Calculated properties

PBEsol on HSE06 geometries gives an O vacancy with added H (charge +3; 1.6 Å into the amorphous SiO2 from the interface at the Ga face (0001) of GaN; nearest its centre are H at 0.0 Å, O at 1.0 Å and O at 1.9 Å) in a stack of GaN with SiO₂ films on its polar faces (remark: atoms' shifts narrowly missed their lab check; one small model of the interface; atoms move off their sites; the passivant doesn't stay bonded at the defect) an initial-state O 1s BE shift due to the defect for the atom with the higher of 2 distinct values 3.4 Å from its center of 1.89 eV, an initial-state Ga 2p BE with the defect minus that without it, for one atom 3.4 Å from the defect center of 1.03 eV, an initial-state N 1s BE with the defect minus that without it, for one atom 3.6 Å from the defect center of 1.24 eV and an initial-state O 1s BE with the defect minus that without it, for one atom 3.6 Å from the defect center of 1.44 eV. PBEsol on HSE06 geometries predicts that a Ga dangling bond (backed by three N) with Si in place of the Ga (charge 0; 0.5 Å into the Al0.25Ga0.75N from the interface at the metal face (0001) of Al0.25Ga0.75N; nearest its centre are Si at 0.0 Å, N at 1.9 Å and N at 1.9 Å) in a stack of Al₀.₂₅Ga₀.₇₅N with SiO₂ films on its polar faces (remark: atoms' shifts narrowly missed their lab check; one small model of the interface) has an initial-state O 1s BE with the defect minus that without it, for one atom 3.5 Å from the defect center of 0.03 eV and an initial-state N 1s BE with the defect minus that without it, for one atom 3.6 Å from the defect center of -0.02 eV. PBEsol on HSE06 geometries gives an O vacancy with added 2 H (charge +4; 0.3 Å into the amorphous In3GaZn2O8 from the interface; nearest its centre are O at 1.1 Å, Zn at 1.3 Å and H at 2.4 Å) in a stack of all-amorphous HfO₂-on-In₃GaZn₂O₈ stack (remark: atoms' shifts narrowly missed their lab check; one small model of the interface; includes a wider rearrangement of the stack; the passivant doesn't stay bonded at the defect) an initial-state O 1s BE with the defect minus that without it, for one atom 1.1 Å from the defect center of 1.08 eV, an initial-state Zn 2p BE with the defect minus that without it, for one atom 1.3 Å from the defect center of 1.84 eV, an initial-state Zn 2p BE with the defect minus that without it, for one atom 2.8 Å from the defect center of 0.89 eV, an initial-state Hf 4f BE with the defect minus that without it, for one atom 2.9 Å from the defect center of 0.81 eV, an initial-state O 1s BE shift due to the defect for the atom with the lower of 2 distinct values 3.1 Å from its center of 0.26 eV and an initial-state O 1s BE shift due to the defect for the atom with the higher of 2 distinct values 3.1 Å from its center of 2.13 eV. PBEsol on HSE06 geometries predicts that an O vacancy with added N (charge +1; 2.2 Å into the amorphous InGaZnO4 from the interface; nearest its centre are N at 0.0 Å, O at 1.4 Å and Ga at 1.9 Å) in a stack of amorphous InGaZnO₄ capped with amorphous SiO₂ (model no. 2) (remark: atoms' shifts narrowly missed their lab check; one small model of the interface; includes a wider rearrangement of the stack; atoms move off their sites) has an initial-state O 1s BE with the defect minus that without it, for one atom 1.4 Å from the defect center of 0.68 eV, an initial-state Ga 2p BE with the defect minus that without it, for one atom 1.9 Å from the defect center of 0.62 eV, an initial-state Zn 2p BE with the defect minus that without it, for one atom 2.0 Å from the defect center of 0.32 eV, an initial-state In 3d BE with the defect minus that without it, for one atom 2.2 Å from the defect center of 0.01 eV, an initial-state O 1s BE with the defect minus that without it, for one atom 2.8 Å from the defect center of 1.03 eV and an initial-state O 1s BE with the defect minus that without it, for one atom 2.9 Å from the defect center of 0.04 eV. PBEsol on HSE06 geometries predicts that an O vacancy (charge 0; 4.1 Å into the amorphous ZrO2 from the interface; nearest its centre are O at 1.7 Å, O at 2.1 Å and O at 2.1 Å) in a stack of all-amorphous ZrO₂-on-Al₂O₃ stack (remark: atoms' shifts narrowly missed their lab check; one small model of the interface; includes a wider rearrangement of the stack) has an initial-state O 1s BE with the defect minus that without it, for one atom 2.6 Å from the defect center of -0.06 eV, an initial-state O 1s BE with the defect minus that without it, for one atom 2.8 Å from the defect center of 0.01 eV, an initial-state O 1s BE with the defect minus that without it, for one atom 3.2 Å from the defect center of 0.01 eV, an initial-state O 1s BE with the defect minus that without it, for one atom 3.3 Å from the defect center of -0.02 eV, an initial-state O 1s BE with the defect minus that without it, for one atom 3.4 Å from the defect center of -0.24 eV and an initial-state O 1s BE with the defect minus that without it, for one atom 3.5 Å from the defect center of 0.07 eV. PBEsol on HSE06 geometries predicts that Ti on In's site with added H (charge +2; 1.9 Å into the amorphous In3GaZn2O8 from the interface; nearest its centre are O at 1.9 Å, H at 2.0 Å and Ti at 2.0 Å) in a stack of all-amorphous Al₂O₃-on-In₃GaZn₂O₈ stack (remark: atoms' shifts narrowly missed their lab check; one small model of the interface) has an initial-state O 1s BE with the defect minus that without it, for one atom 1.9 Å from the defect center of 0.41 eV, an initial-state O 1s BE with the defect minus that without it, for one atom 2.4 Å from the defect center of 0.34 eV, an initial-state O 1s BE shift due to the defect for the atom with the lower of 2 distinct values 2.5 Å from its center of 1.06 eV, an initial-state O 1s BE shift due to the defect for the atom with the higher of 2 distinct values 2.5 Å from its center of 1.74 eV, an initial-state O 1s BE with the defect minus that without it, for one atom 2.6 Å from the defect center of 0.34 eV and an initial-state Zn 2p BE with the defect minus that without it, for one atom 2.6 Å from the defect center of 0.57 eV. PBEsol on HSE06 geometries gives an O vacancy (charge +2; 0.9 Å into the amorphous HfO2 from the SiO2/HfO2 interface nearest the channel's upper face; nearest its centre are Hf at 2.1 Å, O at 2.1 Å and O at 2.1 Å) in a stack of film of HfO₂ on SiO₂-covered Si(110) (remark: atoms' shifts narrowly missed their lab check; one small model of the interface; includes a wider rearrangement of the stack) an initial-state O 1s BE with the defect minus that without it, for one atom 3.5 Å from the defect center of 0.39 eV, an initial-state Si 2p BE with the defect minus that without it, for one atom 3.6 Å from the defect center of 0.05 eV, an initial-state O 1s BE with the defect minus that without it, for one atom 3.7 Å from the defect center of -0.06 eV, an initial-state O 1s BE with the defect minus that without it, for one atom 3.8 Å from the defect center of -0.12 eV and an initial-state Hf 4f BE with the defect minus that without it, for one atom 3.9 Å from the defect center of 0.54 eV. PBEsol on HSE06 geometries predicts that a Si dangling bond (backed by two Si and one Ge, a model of the Pb1 centre) with added OH (charge 0; 0.2 Å into the amorphous SiO2 from the interface; nearest its centre are O at 0.5 Å, H at 1.0 Å and Si at 1.3 Å) in a stack of film of SiO₂ on (001) Si₀.₇₅Ge₀.₂₅ fully strained to Si (remark: atoms' shifts narrowly missed their lab check; one small model of the interface; the alloy is an ordered stand-in) has an initial-state O 1s BE shift due to the defect for the atom with the higher of 2 distinct values 3.5 Å from its center of -0.04 eV, an initial-state O 1s BE with the defect minus that without it, for one atom 3.9 Å from the defect center of -0.01 eV, an initial-state O 1s BE with the defect minus that without it, for one atom 4.2 Å from the defect center of -0.02 eV, an initial-state O 1s BE with the defect minus that without it, for one atom 4.3 Å from the defect center of 0.09 eV, an initial-state O 1s BE with the defect minus that without it, for one atom 4.6 Å from the defect center of 0.10 eV and an initial-state Si 2p BE with the defect minus that without it, for one atom 4.6 Å from the defect center of 0.03 eV. PBEsol on HSE06+D3(BJ) geometries gives an O vacancy (charge 0; 6.4 Å into the amorphous HfO2 from the interface; nearest its centre are Hf at 2.0 Å, Hf at 2.0 Å and Hf at 2.0 Å) in a stack of amorphous HfO₂/monolayer WSe₂ stack (remark: atoms' shifts narrowly missed their lab check; one small model of the interface) an initial-state O 1s BE shift due to the defect for the atom with the higher of 2 distinct values 2.8 Å from its center of 0.05 eV, a defect-induced ΔE_B(O 1s) (initial state, averaged over 2 atoms 3.1 Å from the defect center) of 0.01 eV, an initial-state Hf 4f BE with the defect minus that without it, for one atom 3.2 Å from the defect center of -0.04 eV, an initial-state O 1s BE with the defect minus that without it, for one atom 3.2 Å from the defect center of 0.00 eV, an initial-state O 1s BE with the defect minus that without it, for one atom 3.3 Å from the defect center of -0.06 eV and an initial-state O 1s BE with the defect minus that without it, for one atom 3.4 Å from the defect center of -0.11 eV. PBEsol on HSE06 geometries predicts that an O vacancy with added 2 H (charge +4; 0.7 Å into the amorphous SiO2 from the interface; nearest its centre are O at 1.1 Å, Si at 1.5 Å and O at 1.6 Å) in a stack of Hf₀.₅Zr₀.₅O₂ (orthorhombic, (100) orientation) on SiO₂ (amorphous) (remark: atoms' shifts narrowly missed their lab check; one small model of the interface; the alloy is an ordered stand-in; the passivant doesn't stay bonded at the defect) has an initial-state O 1s BE with the defect minus that without it, for one atom 2.7 Å from the defect center of 3.30 eV, an initial-state Si 2p BE with the defect minus that without it, for one atom 3.0 Å from the defect center of 1.87 eV, an initial-state O 1s BE with the defect minus that without it, for one atom 3.1 Å from the defect center of 1.15 eV, an initial-state O 1s BE with the defect minus that without it, for one atom 3.5 Å from the defect center of 1.44 eV, an initial-state Hf 4f BE with the defect minus that without it, for one atom 3.7 Å from the defect center of 1.36 eV and an initial-state Si 2p BE with the defect minus that without it, for one atom 3.9 Å from the defect center of 1.42 eV. PBEsol on r2SCAN geometries gives Si on Hf's site (3.1 Å into the monoclinic HfO2(010) from the electrode's outer plane; nearest its centre are Si at 0.0 Å, O at 1.6 Å and O at 1.6 Å) in a stack of monoclinic HfO₂(010) slab contacted on both sides by TiN(001) (remark: atoms' shifts narrowly missed their lab check; one small model of the interface; the stack has a lower, rebuilt form; includes a wider rearrangement of the stack) an initial-state O 1s BE shift due to the defect for the atom with the lower of 2 distinct values 1.6 Å from its center of 0.46 eV, an initial-state O 1s BE shift due to the defect for the atom with the higher of 2 distinct values 1.6 Å from its center of 0.65 eV, an initial-state O 1s BE shift due to the defect for the atom with the lower of 2 distinct values 1.7 Å from its center of 0.54 eV, an initial-state O 1s BE shift due to the defect for the atom with the higher of 2 distinct values 1.7 Å from its center of 0.61 eV, an initial-state O 1s BE with the defect minus that without it, for one atom 2.8 Å from the defect center of -0.04 eV and an initial-state Hf 4f BE with the defect minus that without it, for one atom 3.2 Å from the defect center of 0.66 eV. PBEsol on HSE06 geometries predicts that a C dangling bond (backed by three Si) (charge 0; spin moment 1 μB; 1.0 Å into the 4H-SiC from the interface at the C face (000-1) of 4H-SiC; nearest its centre are C at 0.0 Å, Si at 1.8 Å and Si at 1.9 Å) in a stack of nitrided SiO₂ film on the polar 4H-SiC surfaces (remark: atoms' shifts narrowly missed their lab check; one small model of the interface) has an initial-state O 1s BE with the defect minus that without it, for one atom 2.9 Å from the defect center of 0.01 eV, an initial-state C 1s BE with the defect minus that without it, for one atom 3.0 Å from the defect center of -0.03 eV, a defect-induced ΔE_B(C 1s) (initial state, averaged over 3 atoms 3.1 Å from the defect center) of -0.01 eV, a defect-induced ΔE_B(N 1s) (initial state, averaged over 2 atoms 3.1 Å from the defect center) of 0.00 eV, a defect-induced ΔE_B(O 1s) (initial state, averaged over 2 atoms 3.2 Å from the defect center) of -0.04 eV and an initial-state Si 2p BE with the defect minus that without it, for one atom 3.4 Å from the defect center of -0.02 eV. PBEsol on HSE06 geometries predicts that an O dangling bond (backed by one Si) (charge -1; 5.4 Å into the amorphous SiO2 from the interface; nearest its centre are O at 0.0 Å, Si at 1.5 Å and O at 2.7 Å) in a stack of SiO2 on Si(001) under 1.5% biaxial compression (remark: atoms' shifts narrowly missed their lab check; one small model of the interface) has an initial-state O 1s BE shift due to the defect for the atom with the higher of 2 distinct values 3.2 Å from its center of -0.82 eV, an initial-state Si 2p BE with the defect minus that without it, for one atom 3.5 Å from the defect center of -0.99 eV, an initial-state Si 2p BE with the defect minus that without it, for one atom 3.6 Å from the defect center of -0.85 eV, a defect-induced initial-state Si 2p binding-energy shift averaged over 2 atoms 3.7 Å from the defect center (lower-valued of 2 site types at that distance) of -0.90 eV, an initial-state Si 2p BE shift due to the defect for the atom with the higher of 2 distinct values 3.7 Å from its center of -0.79 eV and an initial-state O 1s BE with the defect minus that without it, for one atom 3.7 Å from the defect center of -0.74 eV. PBEsol on HSE06 geometries gives an O vacancy (charge +2; 1.1 Å into the amorphous HfO2 from the interface; nearest its centre are O at 1.6 Å, Hf at 2.0 Å and O at 2.0 Å) in a stack of all-amorphous HfO₂-on-InGa₃Zn₂O₈ stack (remark: atoms' shifts narrowly missed their lab check; one small model of the interface; includes a wider rearrangement of the stack) an initial-state O 1s BE shift due to the defect for the atom with the lower of 2 distinct values 3.5 Å from its center of -0.12 eV, an initial-state O 1s BE shift due to the defect for the atom with the higher of 2 distinct values 3.5 Å from its center of 0.10 eV, an initial-state O 1s BE with the defect minus that without it, for one atom 3.6 Å from the defect center of 0.60 eV, an initial-state Zn 2p BE with the defect minus that without it, for one atom 3.7 Å from the defect center of 0.55 eV and an initial-state O 1s BE with the defect minus that without it, for one atom 3.7 Å from the defect center of 0.18 eV. PBEsol on HSE06 geometries gives interstitial H (charge 0; spin moment 1 μB; 3.7 Å into the amorphous GeO2 from the interface; nearest its centre are H at 0.0 Å, O at 1.0 Å and O at 1.8 Å) in a stack of GeO₂-on-germanium system with (001) substrate orientation (remark: atoms' shifts narrowly missed their lab check; one small model of the interface; the H stays a proton, with its electrons on the stack's own atoms) an initial-state O 1s BE shift due to the defect for the atom with the lower of 2 distinct values 3.6 Å from its center of -0.16 eV, an initial-state O 1s BE shift due to the defect for the atom with the higher of 2 distinct values 3.6 Å from its center of 0.06 eV and an initial-state O 1s BE with the defect minus that without it, for one atom 3.9 Å from the defect center of -0.31 eV. PBEsol on HSE06 geometries gives an O vacancy (charge 0; 2.2 Å into the amorphous SiO2 from the Si/SiO2 interface at the channel's upper face; nearest its centre are Si at 1.2 Å, Si at 1.4 Å and O at 2.2 Å) in a stack of film of ZrO₂ on SiO₂-covered Si(001) (remark: atoms' shifts narrowly missed their lab check; one small model of the interface) an initial-state O 1s BE with the defect minus that without it, for one atom 2.8 Å from the defect center of -0.04 eV, a defect-induced ΔE_B(Si 2p) (initial state, averaged over 2 atoms 3.4 Å from the defect center) of -0.03 eV, an initial-state Si 2p BE with the defect minus that without it, for one atom 3.5 Å from the defect center of 0.06 eV, an initial-state O 1s BE with the defect minus that without it, for one atom 3.7 Å from the defect center of -0.01 eV, a defect-induced ΔE_B(O 1s) (initial state, averaged over 2 atoms 3.8 Å from the defect center) of -0.04 eV and a defect-induced ΔE_B(Si 2p) (initial state, averaged over 2 atoms 3.8 Å from the defect center) of 0.07 eV.